First-principles data

With r2SCAN+rVV10, we obtain for the reaction O-Hf(NEtMe)3* + H2O + H2O → O-Hf(NEtMe)2(OH)* + HNEtMe + H2O (co-reactant's ligand exchange; following O-H* + Hf(NEtMe)4 → O-Hf(NEtMe)3* + HNEtMe; the grafted Hf is bonded to one O and one OH of the surface) on OH-terminated α-cristobalite SiO2(101), 4.9 single SiOH/nm² (lateral cell area of 1.63 nm²) a Bader charge of the reacting Hf atom at the transition state of 2.56 e and a Bader charge of the reacting N atom at the transition state of -1.24 e. Calculations on the reaction C3H9OSi* + H2 → C3H10OSi + H* at a full inhibitor layer of (dimethylamino)trimethylsilane (bound by SiMe3(NMe2) + H* → SiC3H9* + C2H7N; 2.5 per nm²) on amorphous HfO2 with 6.7 OH/nm² (slab cell with a surface area of 1.19 nm²) with r2SCAN+rVV10 (remark: one patch of a glass that a learned potential made) yield a Bader charge of the reacting Hf atom at the transition state of 2.70 e and a Bader charge of the reacting O atom at the transition state of -1.48 e.